r²SCAN+rVV10 predicts that the reaction Mo(cht)(CO)3 → C10H7MoO3* + H* (by C-H scission; Mo(cht)(CO)3 = tricarbonyl(cycloheptatriene)molybdenum) at a full inhibitor layer of trimethoxy(propyl)silane (bound by Si(nPr)(OMe)3 → SiC5H13O2* + CH2O* + ½ H2; 2.0 per nm²), less one molecule per cell, on W(110) (clean surface) (1.48 nm² surface unit cell) (remark: not checked against measurements; the reference layer relaxed to a lower form) has a ΔETS (vs. separated reactants) of -4.33 eV, an activation barrier from the adsorbed state of 1.30 eV, an ETS(inhibited) − ETS(uninhibited), each at its best site of 1.78 eV and a reaction energy before product desorption, relative to the separated reactants of -5.22 eV. ωB97M-V/SMD//B3LYP-D4 predicts that NH₄⁺-assisted W–O cleavage by aqueous HF₂⁻ in the WO₂(OH)-OWO₂OH model of WO₃ (3 extra explicit H2O, [preassociated etchant] = 1 M, via initial coordination of the entering group to the metal) (remark: this method missed its lab check; the metal has fewer neighbors than in many solids, so may react far more easily than its film; the metal may hold too few waters; ωB97M-V's barriers on metals are below measured ones; forms with a further bridge, which can be much lower, were left out) has a gas-phase electronic component of the free-energy barrier at 25 °C of 31.2 kJ mol⁻¹, an implicit solvation term in ΔG‡ (25 °C) of 20.6 kJ mol⁻¹, a zero-point vibrational energy (ZPVE) contribution to the Gibbs energy of activation at 25 °C of -3.8 kJ mol⁻¹, a thermal enthalpy part of the Gibbs energy barrier at 25 °C of -0.6 kJ mol⁻¹ and a −TΔS‡ at 25 °C of 1.6 kJ mol⁻¹. r²SCAN ΔSCF on r²SCAN+rVV10 geometries predicts that a C atom (in C6H4N3; bonded to H and 2 C; one of 4 alike) of reacted benzotriazole (split into C6H4N3 (on Zr) and H (on O)) on OH-terminated m-ZrO₂(1̄11) (4.5 bridging OH nm⁻²) (adsorbate coverage of 0.75 per nm²) (remark: its lab check passed, but had no case like this; other products may be lower) has a C 1s core-level binding energy (CLBE, from the surface's pre-adsorption vacuum level, aligned to one measured peak) of 289.63 eV. transition-state theory on r²SCAN+rVV10 predicts that the etch step (*O)HfF3 + HF(g) → *OH + HfF4(g) (HF breaking the last Hf-O back bond; once the site has reacted with 2 HF; Hf in place of the reacting Si atom; the site also has a dative bond to *OH) on α-cristobalite SiO2(101) with 4.9 single silanols per nm² (1.63 nm² cell) (remark: this method missed its lab check on barriers; the products lie above the transition state; the reference surface relaxed to a lower form) has a log10 of the reaction rate per free site in s⁻¹ from the gas phase at 1 Torr and 250 °C of 3.3, a log10 of the reaction rate per free site in s⁻¹ from the gas phase at 1 Torr and 600 °C of 2.6, a log10(k/s⁻¹) for barrier crossing from the adsorbed state at 25 °C of 2.9, a log10(k/s⁻¹) for barrier crossing from the adsorbed state at 250 °C of 6.6 and a log10(k/s⁻¹) for barrier crossing from the adsorbed state at 600 °C of 8.5. RPBE-D3//r²SCAN+rVV10 predicts that CH₃ adsorbed on single-layer MoS₂ without a substrate (coverage 0.72 × 10¹⁴ cm⁻², molecular state) (remark: not checked against measurements; the gap nearly closes, so it's sensitive to the cell and method) has an adsorbate binding energy Eb (more negative = stronger binding) of -0.22 eV. CCSD(T)//ωB97X-D3(BJ) predicts that the gas-phase dissociative ionization e⁻ + SnMeBr → SnBr + CH3⁺ + 2 e⁻ (remark: not checked against measurements) has a thermochemical threshold at 0 K of 12.15 eV. DD-PBE0 gives substitutional N at the O site in amorphous InGaZnO₄ (original site bonds O–Ga 1.82 Å, O–Zn 2.01 Å, O–In 2.11 Å, EF = E_CBM, chemical potentials from ½N₂ and ½O₂) (remark: a learned potential made the glass; not checked against measurements, and a related check on crystals missed; a single hole may be bound too weakly; one site in one model) an E_form, charge state 0 of 4.69 eV. RPBE at r²SCAN's lattice gives the N–Si complex (N_O–Si_In) in bixbyite In₂O₃ (charge +3, C1 symmetry, local vibrational mode: the highest of 6, mainly a stretch of O-N) (remark: its lab check passed, but had no case like this) a ν_harm of 1062 cm⁻¹. r2SCAN gives an extra In atom in amorphous SiOₓ with x = 1.5 (charge +1, mean over cells' lowest sites) (remark: this method missed its lab check; the glass is a bond-switching model) a NN distance around In of 2.71 Å. optB88-vdW on rev-vdW-DF2 geometries predicts that an ordered monolayer of the carboxylic acid C12H24O2 (R-COOH → RCOO* + ½ H2, R = undecyl) on adsorbate-free Cu(111) surface (surface density 3.64 molecules per nm², 1 in each cell) (remark: not checked against measurements) has a SAM formation energy per molecule vs the unfunctionalized surface and gas-phase precursor (negative if exothermic) of -1.88 eV. PBE0-D3(BJ) predicts that the gas-phase reaction B(allyl)Cl2 → BCl2 + allyl (remark: not checked against measurements) has a bond dissociation enthalpy at 298 K of 355.1 kJ mol⁻¹ and a ΔrS(298 K, 1 bar) of 164 J/(mol K). a collision-limit estimate on PBE0-D3(BJ) with Lindemann falloff predicts that the gas-phase reaction MoO2Cl2 → MoOCl2 + O (remark: not checked against measurements) has a log10 of an upper bound on the rate constant in s⁻¹ at 300 °C, in 100 Pa of N₂ of -34.6. r²SCAN with HSE06 band edges predicts that Ta on B's site in BN in F-43m (in the growth that favours it most, with chemical potentials relative to the elements of -0.92 eV for Ta and -0.85 eV for B) (remark: not converged with the cell's size; not checked against measurements) has a formation energy at the VBM for charge state +2 of 4.93 eV, a formation energy at the VBM for charge state +1 of 7.60 eV, a formation energy at the VBM for charge state 0 of 11.66 eV, a formation energy at the VBM for charge state -1 of 17.95 eV and a formation energy for EF in the middle of the band gap of 10.50 eV. ωB97M-V/C-PCM//B3LYP-D4 predicts that the aqueous oxidation of the Si-H bond of Si(GeH3)(SiH3)2-H (a cluster model of SiGe) by H2O2 (3 further explicit waters, etchant at 1 mol/L, one-step oxidation) (remark: this method missed its lab check) has a free energy of the pre-reaction complex with respect to the isolated reactants at 25 °C of 41.2 kJ mol⁻¹ and a Gibbs free energy change from the separated reactants to the product complex at 25 °C of -375.1 kJ mol⁻¹. r2SCAN predicts that Hg on Ge's site in diamond-cubic Ge in Fd-3m (net spin 1 μB at charge -1 and 0 μB at charge -2) (remark: depends on the cell's size; such values missed their lab check) has a PL FWHM (0 K, electron capture, initial charge -1) of 0.05 eV. optB88-vdW//rev-vdW-DF2 gives the reaction CHNH* → CH* + NH* on Ni-terminated δ-Ni2Si(100) (axes b < a < c) (remark: not checked against measurements) a reaction energy for separately adsorbed reactants and products of 0.42 eV. rev-vdW-DF2//r²SCAN+rVV10 predicts that the reaction Ru(tmm)(CO)3 → Ru(tmm)(CO)2* + CO (Ru(tmm)(CO)3 = tricarbonyl(trimethylenemethane)ruthenium) at a full inhibitor layer of acetylacetone (enol) (bound by Hacac + OH* → C5H7O2* + H2O; 3.1 per nm²) on amorphous Ta2O5 with 4.7 OH per nm² (1.27 nm² cell) (remark: not checked against measurements; one patch of a glass that a learned potential made; the slab has a lower form) has a reaction energy before product desorption, relative to the separated reactants of 0.95 eV and a reaction energy between isolated reactants and isolated products of 1.01 eV. PW6B95-D3(BJ)//ωB97X-D3(BJ) predicts that the gas-phase reaction WF6 + SiH3OH → W(OSiH3)F5 + HF (second reactant: a molecular model of a lone silanol, in its smallest model; surface modeled: silica) (remark: not checked against measurements) has an enthalpy of reaction at 298 K of -20.1 kJ mol⁻¹. transition-state theory on optB88-vdW//r²SCAN+rVV10 gives the reaction O-H* + hexyne → O-(hexyne·H)* (hexyne = 3-hexyne) on model of the native oxide film on cobalt, wurtzite CoO(0001) with bridging OH at a surface density of 5.7 nm⁻² (in-plane cell area 1.40 nm², pressure of the gas 10 Pa) (remark: r2SCAN+rVV10 missed its lab check on sticking probabilities; a lower path may exist; this method nearly closes the oxide's gap) a log10(r_net / s⁻¹) per site at 150 °C, competing reactions neglected of 1.8, a log10(r_net / s⁻¹) per site at 250 °C, competing reactions neglected of 1.2, a log10(r_net / s⁻¹) per site at 350 °C, competing reactions neglected of 0.4 and a log10(r_net / s⁻¹) per site at 450 °C, competing reactions neglected of -1.5. transition-state theory on rev-vdW-DF2//r²SCAN+rVV10 predicts that the reaction aniline → aniline* (which only swaps a proton with the surface) on amorphous HfO₂ with 6.7×10¹⁴ OH/cm² (in-plane cell area 1.19 nm², pressure of the gas 10 Pa) (remark: this method missed its lab check on sticking probabilities; one patch of a glass that a learned potential made; other bonds change too; the saddle may be that of another motion; the step only swaps a proton, and leaves the molecule whole; with estimated vibrations) has a log10 of the back-reaction rate constant in s⁻¹ at 250 °C of 2.0. r2SCAN predicts that an O atom (bonded to 3 In; 3.06 Å from the defect) at interstitial H (charge +1; as a hydroxyl; nearest metals In at 2.5 Å, In at 2.7 Å, Zn at 2.7 Å, In at 2.9 Å and In at 3.1 Å) in In-Ga-Zn oxide (amorphous, 10:1:1 metal atomic ratio) (remark: such values missed their lab check; a learned potential made the glass) has a C_Q(¹⁷O) of 3.96 MHz and an asymmetry ηQ of the quadrupole coupling tensor of 0.78. PBEsol ΔSCF on r²SCAN geometries gives Ge on Al's site next to O on N's site in wurtzite AlN in P63mc (charge 0, atom: Ge with 3 N at 1.99 Å, part of the defect) (remark: such values missed their lab check) a Ge 2p core-level binding energy shift relative to substitutional Ge on the Al site in charge state +1 of -1.98 eV. PBEsol ΔSCF on r²SCAN+rVV10 geometries predicts that a Cl atom (in Cl2MoO; bonded to Mo; one of 2 alike) of reacted MoO2Cl2 (split into Cl2MoO (on N) and O (on Si)) on Si(100)-(2×1), with one NH2 and one H on each dimer, and every NH2 on the same side of the row (coverage 0.85 per nm²) (remark: its lab check passed, but had no case like this; other products may be lower) has a Cl 2p3/2 core-level binding energy (CLBE, from the surface's pre-adsorption vacuum level, aligned to one measured peak) of 201.89 eV. RPBE on rescaled r²SCAN geometries predicts that the H_i–H_i defect pair in Ru in No. 194 (supercell of 96 sites, d(H–H) = 4.70 Å, no host neighbors in common, CN(H–Ru) = 6 each) (remark: not checked against measurements) has a pair binding energy (positive when binding is favorable) of -0.004 eV. r²SCAN+rVV10 predicts that a shorted capacitor of polar (Pca21) Hf0.5Zr0.5O2 (001) between TaN(001) electrodes (8 cation planes thick, ordered alloy, rock-salt TaN strained to fit the film, abrupt single-domain model, polarization counted from cubic fluorite) (remark: not checked against measurements) has a bulk-averaged out-of-plane polar cation–anion offset Δz_bulk of 0.29 Å. DD-r²SCAN gives a Si-site vacancy (V_Si) in zircon-type HfSiO₄ (total magnetic moment 1 μB for q = -3 and 0 μB for q = -4, metastable configuration at q = -3) (remark: one charge is never the lowest (negative U); an unsure charge correction; such values missed their lab check) a photon energy of vertical emission on electron capture at charge -3, if radiative of 3.79 eV, a vertical defect-to-conduction-band transition energy, initial charge -4 of 6.54 eV, an Eem^vert (h⁺ capture, initial q = -4) of 2.05 eV and a vertical optical transition energy for hole ionization at q = -3 of 4.80 eV. ωB97M-V//r²SCAN+rVV10 with a CCSD(T) cluster correction gives the reaction Si2H6(g) + H* → Si2H5* + H2(g) (exchange with a surface group; the molecule's Si atom gives one of its own H atoms to the leaving group, and takes the surface's) at a surface Ge atom next to Ge on H-covered Si(001)-2×1 (surface cell area 2.36 nm²) (remark: not checked against measurements) an activation energy from the adsorbed state of 2.42 eV, a relative energy of the transition state (zero = separated reactants) of 1.92 eV, a reverse reaction barrier relative to the adsorbed product state of 2.49 eV and an Ea,overall incl. desorption (largest energy increase from any state to a later one) of 2.42 eV. PBE0-D3(BJ)//ωB97X-D3(BJ) predicts that the reactant complex of the gas-phase reaction Al(CH3)3 + Si(OH)(OSiH3)3 → Al(CH3)2(OH) + Si(CH3)(OSiH3)3 (singlet; second reactant: a molecular model of a lone silanol; surface modeled: silica) (remark: not checked against measurements) has a relative enthalpy at 298 K (vs. separated reactants) of -74.5 kJ mol⁻¹. PBEsol predicts that random substitution of silicon by germanium in titanium silicide (TiSi₂) in No. 70 (6.2 defects per 100 lattice sites, i.e. 9% of the Si sublattice) has a typical nearest-neighbor distance d(Ge–Ge) of 3.18 Å, a typical dNN(Ge→Ti) of 2.56 Å, a typical dNN(Ge→Si) of 2.57 Å, a typical nearest-neighbor distance d(Ti–Ti) of 3.18 Å, a typical dNN(Ti→Si) of 2.53 Å and a typical nearest-neighbor distance d(Si–Si) of 2.51 Å. r²SCAN+rVV10 on r²SCAN geometries predicts that aluminum interstitial in amorphous MgSiO₃ (total charge 0, sample mean over the set of cells) (remark: not checked against measurements; a learned potential made the glass; charge or spin leaves the guest in some cells; may be too low, as a lower state was found) has an Em (10 Å, from lowest-energy site) of 3.66 eV. ωB97X-D3(BJ) gives the pre-reaction complex of the gas-phase protolysis SiH₂Cl₂ + HN(CH₃)₂ → SiH₂ClN(CH₃)₂ + HCl (singlet spin state) a Si-Cl bond length (bond that breaks during the reaction) of 2.08 Å, a bond order (Mayer) of the Si–Cl bond broken on going from reactants to products of 1.06, a H-N bond length (bond that breaks during the reaction) of 1.02 Å, a bond order (Mayer) of the H–N bond broken on going from reactants to products of 0.95, a Si–N distance (bond formed in the reaction) of 2.20 Å and a Mayer bond order of the Si–N bond formed in the reaction of 0.41. PBEsol predicts that Ti_Si at the (112)[11̄0] symmetric tilt grain boundary in C11b WSi₂ (0.82 nm² per solute atom) (remark: not checked against measurements; the solute relaxes over 1 Å off that site) has a lowest segregation energy, referenced to a substitutional site in bulk WSi₂ (negative values favour segregation) of -1.51 eV.